Calculated properties

r²SCAN run on Ir (space group Fm-3m), O-S pair (O off-centre on a vacant Ir site and S off-centre on a vacant Ir site), 108-site supercell (remark: not checked against measurements; may include binding to the vacancies beside the guests; the two sharing one site, which wasn't tried, may be lower; only an order of magnitude, with no vibrational entropy) finished: equilibrium log₁₀[c_pair/(c_1 c_2)] in dilute solution at 100 °C (c_1 and c_2 for unpaired atoms, all concentrations per host atom) = 12.8, equilibrium log₁₀[c_pair/(c_1 c_2)] in dilute solution at 400 °C (c_1 and c_2 for unpaired atoms, all concentrations per host atom) = 7.1
RPBE on rescaled r2SCAN geometries run on ruthenium (Ru) (space group P6_3/mmc), substitutional Cu-Cu pair on Ru sites, 96-atom host supercell (remark: not checked against measurements; only an order of magnitude, with no vibrational entropy) finished: equilibrium log₁₀[c_pair/(c_1 c_2)] in dilute solution at 100 °C (c_1 and c_2 for unpaired atoms, all concentrations per host atom) = 3.6, equilibrium log₁₀[c_pair/(c_1 c_2)] in dilute solution at 400 °C (c_1 and c_2 for unpaired atoms, all concentrations per host atom) = 2.3
RPBE on rescaled r2SCAN geometries run on molybdenum (Mo) (space group Im-3m), Cu_Mo–F_Mo pair (with F off-center), 108-atom host supercell (remark: not checked against measurements; may include binding to the vacancy beside F; the interaction reaches far, so further shells and periodic images may matter; only an order of magnitude, with no vibrational entropy) finished: equilibrium log₁₀[c_pair/(c_1 c_2)] in dilute solution at 100 °C (c_1 and c_2 for unpaired atoms, all concentrations per host atom) = 7.5, equilibrium log₁₀[c_pair/(c_1 c_2)] in dilute solution at 400 °C (c_1 and c_2 for unpaired atoms, all concentrations per host atom) = 4.4
RPBE on rescaled r2SCAN geometries run on nickel monosilicide (NiSi) (space group Pnma), C_Ni–O_Ni defect pair, with both C and O off-center,, MnP-type, supercell with 96 lattice sites (remark: not checked against measurements; may include binding to the vacancies beside the guests; the two sharing one site, which wasn't tried, may be lower; the interaction reaches far, so further shells and periodic images may matter; only an order of magnitude, with no vibrational entropy) finished: equilibrium log₁₀[c_pair/(c_1 c_2)] in dilute solution at 100 °C (c_1 and c_2 for unpaired atoms, all concentrations per host atom) = 18.5, equilibrium log₁₀[c_pair/(c_1 c_2)] in dilute solution at 400 °C (c_1 and c_2 for unpaired atoms, all concentrations per host atom) = 10.4
RPBE on rescaled r2SCAN geometries run on aluminum (Al) (space group Fm-3m), Mn_Al-O_i pair, 108-atom host supercell (remark: not checked against measurements; may not be converged with the k-mesh; only an order of magnitude, with no vibrational entropy) finished: equilibrium log₁₀[c_pair/(c_1 c_2)] in dilute solution at 100 °C (c_1 and c_2 for unpaired atoms, all concentrations per host atom) = 1.4, equilibrium log₁₀[c_pair/(c_1 c_2)] in dilute solution at 400 °C (c_1 and c_2 for unpaired atoms, all concentrations per host atom) = 1.3
r²SCAN run on Cu (space group Fm-3m), Ni-Cl pair (Ni on Cu's site and Cl on Cu's site), 108-site supercell (remark: not checked against measurements; only an order of magnitude, with no vibrational entropy) finished: equilibrium log₁₀[c_pair/(c_1 c_2)] in dilute solution at 100 °C (c_1 and c_2 for unpaired atoms, all concentrations per host atom) = 1.8, equilibrium log₁₀[c_pair/(c_1 c_2)] in dilute solution at 400 °C (c_1 and c_2 for unpaired atoms, all concentrations per host atom) = 1.7
r²SCAN run on rhodium (Rh) (space group Fm-3m), Cu_Rh-C_i pair, 108-atom host supercell (remark: not checked against measurements; only an order of magnitude, with no vibrational entropy) finished: equilibrium log₁₀[c_pair/(c_1 c_2)] in dilute solution at 100 °C (c_1 and c_2 for unpaired atoms, all concentrations per host atom) = 3.0, equilibrium log₁₀[c_pair/(c_1 c_2)] in dilute solution at 400 °C (c_1 and c_2 for unpaired atoms, all concentrations per host atom) = 2.2
r²SCAN run on cobalt (Co) (space group Fm-3m), Mn_Co-C_i pair, 108-atom host supercell (remark: not checked against measurements; r2SCAN overstates cobalt's moment; only an order of magnitude, with no vibrational entropy) finished: equilibrium log₁₀[c_pair/(c_1 c_2)] in dilute solution at 100 °C (c_1 and c_2 for unpaired atoms, all concentrations per host atom) = 4.0, equilibrium log₁₀[c_pair/(c_1 c_2)] in dilute solution at 400 °C (c_1 and c_2 for unpaired atoms, all concentrations per host atom) = 2.6